Hf$_5$MoFe$_4$ (110) surface in P4/mmm, 4.4 Å thick
functional: r2SCAN+rVV10
WF: 4.05 eV